DFT results

rSCAN run on ordered AlP₀.₇₅As₀.₂₅ (Cm), (010) surface plane, film 3.9 angstroms in thickness finished: calculated band gap = 2.46 eV